Calculated properties

disordered RuO2 layer on Ru(0001), with 3.8 OH per nm² (a model of ruthenium's native oxide), tricarbonyl(trimethylenemethane)ruthenium adsorbed on a full inhibitor layer of aniline (bound by aniline + OH* → C6H6N* + H2O; 3.8 per nm²), 1.57 nm² cell; r2SCAN+rVV10 (remark: one patch of a glass that a learned potential made); d(C_mol···H_inh), shortest: 2.68 Å; h(Ru) of the precursor above the uppermost heavy atom of the unperturbed layer: 1.3 Å; Bader net charge of the adsorbate: -0.03 e
clean (0001) surface of ruthenium, tricarbonyl(trimethylenemethane)ruthenium adsorbed on a full inhibitor layer of (dimethylamino)trimethylsilane (bound by SiMe3(NMe2) → SiC5H14N* + ½ H2; 1.9 per nm²), lateral cell area: 1.57 nm²; r2SCAN+rVV10 (remark: it binds more strongly between the inhibitors); d(C_mol···H_inh), shortest: 2.69 Å; h(Ru) of the precursor above the uppermost heavy atom of the unperturbed layer: 1.7 Å; Bader net charge of the adsorbate: -0.02 e
amorphous SiO2 with 4.1 OH per nm², (benzene)(1,3-cyclohexadiene)ruthenium adsorbed on a full inhibitor layer of (dimethylamino)trimethylsilane (bound by SiMe3(NMe2) + H* → SiC3H9* + C2H7N; 2.8 per nm²), less one molecule per cell,, 1.45 nm² cell; r2SCAN+rVV10 (remark: one patch of a glass that a learned potential made; the slab has a lower form); d(C_mol···H_inh), shortest: 2.61 Å; h(Ru) of the precursor above the uppermost heavy atom of the unperturbed layer: 0.7 Å; Bader net charge of the adsorbate: 0.01 e
bare TiN(100), bis(ethylbenzene)molybdenum adsorbed on a full inhibitor layer of acetylacetone (enol) (bound by Hacac → C5H7O2* + ½ H2; 3.4 per nm²), 1.78 nm² cell; r2SCAN+rVV10; d(C_mol···H_inh), shortest: 2.58 Å; h(Mo) of the precursor above the uppermost heavy atom of the unperturbed layer: 4.1 Å; Bader net charge of the adsorbate: 0.00 e